* gaseous SOCl⁺, singlet, cation of: chlorooxosulfur: ωB97X-D3(BJ) vibrational zero-point energy 0.151 eV
* gaseous MoCp⁻, septet, anion of: (cyclopentadienyl)molybdenum: r2SCAN-D4//ωB97X-D3(BJ) electronic energy of the triplet relative to the septet 0.88 eV
* gaseous V(SH), name: (sulfanyl)vanadium: ωB97M-V without VV10//ωB97X-D3(BJ) permanent dipole moment 4.34 D
* gaseous FeOF2⁺, quartet, cation of: difluorooxoiron: ωB97X-D3(BJ) (remark: a ground state's spin is unsure) vibrational zero-point energy 0.180 eV
* amorphous Al2O3 with 7.2 OH per nm², reaction C3H9OSi* + H* → C3H10OSi at a full inhibitor layer of (diethylamino)trimethylsilane (bound by SiMe3(NEt2) + H* → SiC3H9* + C4H11N; 2.7 per nm²), 1.11 nm² cell: transition-state theory on ωB97M-V//r2SCAN+rVV10 (remark: r2SCAN+rVV10 missed its lab check on layers' densities and losses; one patch of a glass that a learned potential made; the slab has a lower form) Arrhenius E_a of the forward reaction at 250 °C 0.45 eV, log10 k_fwd (k_fwd in s⁻¹) at 250 °C 8.7, log10(k_−1/s⁻¹) for the reverse step at 250 °C 11.4, E_A (Arrhenius) for volatile product desorption at 250 °C 1.08 eV, decadic logarithm of the rate constant for release of the gaseous product from the surface in s⁻¹ at 250 °C 8.3
* phosphosilicate glass with one P to eight Si (modelled as Si32P4O74), reaction Si-O + H2O → Si-OH + H-O of one molecule with one Si-O bond, at one 1.6 Å bond picked as typical, with the attacked Si bonded to 4 O, and the leaving O to 2 Si at an angle of 161° to the bond: rev-vdW-DF2 on r2SCAN+rVV10 geometries (remark: the same calculation in r2SCAN+rVV10 missed its lab check on reaction energies; the glass is a bond-switching model) ΔE_rxn (vs. free molecule + empty glass, negative = favourable) 0.49 eV
* the reaction SiH3Cl* → SiH3* + Cl* on Si-terminated NiSi2(111) precovered with 3.3 (EtCp) per nm², 1.54 nm² cell: RPBE//rev-vdW-DF2 (remark: the layer has a lower arrangement that the search missed; the barrier may be too high, as the path starts above the reactants' lowest state; the surface itself rearranges; the search may have missed a lower arrangement of the layer; the reactant is unbound in this method, so this means little) activation barrier relative to the adsorbed reactant 1.88 eV
* dissociation of SiBr₃I* into SiBr₂I* and Br* on the Si-terminated TiSi(210) surface (lattice parameters b < c < a): harmonic transition-state theory on RPBE//rev-vdW-DF2 (remark: it probably has a faster way to split; no saddle, as the path falls straight to the products) log10 of the forward rate constant in s⁻¹ at 200 °C 11.2, log10 of the forward rate constant in s⁻¹ at 300 °C 11.5, log10 of the forward rate constant in s⁻¹ at 400 °C 11.7, base-10 logarithm of the per-site reverse rate constant in s⁻¹ at 300 °C and unit coverages -2.2, log10 of the reactive uptake coefficient per gas-surface collision at T = 300 °C -6.5